{"formula": "Rh2Ba6Se", "sg": "Pnnm, No. 58", "xc": "HSE06", "theoretical bandgap [eV]": 0.00}
{"formula": "In2Ni2Mg7", "sg": "Immm, No. 71", "xc": "r2SCAN", "elastic tensor component C44 [GPa]": 41.4, "elastic tensor component C55 [GPa]": 41.1, "elastic tensor component C66 [GPa]": 28.7}
{"formula": "AlCo3Sc2", "sg": "P6_3/mmc, No. 194", "xc": "r2SCAN", "d ln M/d ln V": 1.43, "hydrostatic bulk modulus [GPa]": 120}
{"formula": "IrAgFr2F6", "sg": "Fm-3m, No. 225", "xc": "r2SCAN", "E_hull [meV atom⁻¹]": 42, "ρ_calc [g/cc]": 7.86, "formation energy per atom including spin-orbit coupling [eV/atom]": -2.136}
{"formula": "CrPd6Cu", "sg": "P4/mmm", "xc": "r2SCAN", "main component Vzz of the EFG tensor at Cr [×10²¹ V/m²]": 1.20, "EFG asymmetry parameter η at the Cr site": 0.00, "abs(CQ) for Cr [MHz]": 4.35, "highest Cr NQR frequency [MHz]": 2.18, "main component Vzz of the EFG tensor at Cu [×10²¹ V/m²]": 0.27, "EFG asymmetry parameter η at the Cu site": 0.00}
{"formula": "Ir3MgCa2", "sg": "P6_3/mmc, No. 194", "xc": "r2SCAN", "cell volume per atom [A^3/atom]": 18.5}
{"formula": "ScNi2Al", "sg": "Fm-3m", "xc": "r2SCAN", "real part of the relative permittivity at 633 nm": 1.1, "ε″(633 nm)": 9.7}
{"formula": "InRhBa3", "sg": "Pm, No. 6", "xc": "r2SCAN", "ħω_p [eV]": 1.54, "Fermi velocity vF (rms) [×10⁵ m/s]": 2.17, "interconnect figure of merit ρλ [×10⁻¹⁶ Ω m²]": 49.3, "minimum plasma frequency [eV]": 1.31, "largest principal plasma frequency [eV]": 1.66, "ρλ product along the best axis [×10⁻¹⁶ Ω m²]": 43.1}
{"formula": "ZnSr2PN", "sg": "P2_1/m, No. 11", "xc": "r2SCAN", "dE_g/dP [meV/GPa]": -13.5, "theoretical volume deformation potential of the band gap aV [eV]": 0.79, "hydrostatic bulk modulus [GPa]": 58.9}
{"formula": "CeTlK2S4", "sg": "P2/m, No. 10", "xc": "r2SCAN+rVV10", "avg. Bader vol. (K) [Å³]": 21.0, "avg. Bader vol. (Tl) [Å³]": 21.6, "avg. Bader vol. (Ce) [Å³]": 19.6, "avg. Bader vol. (S) [Å³]": 32.4}
{"formula": "USr2K3Se6", "sg": "C2/m, No. 12", "xc": "r2SCAN+rVV10", "density-of-states mass of conduction electrons [m₀]": 6.2, "effective density of states in the conduction band at room temperature [cm^-3]": 3.9e+20, "energy distance to the next-lowest conduction band with the same spin orientation [eV]": 0.01, "hole DOS mass mdh [m₀]": 21, "effective density of states at the valence band edge at room temperature [cm^-3]": 2.5e+21, "separation of the two highest valence bands in the VBM spin channel [eV]": 0.19}
{"formula": "InTiZrN", "sg": "P-3m1, No. 164", "xc": "r2SCAN", "(ρλ)_max (worst transport axis) [×10⁻¹⁶ Ω m²]": 44.3}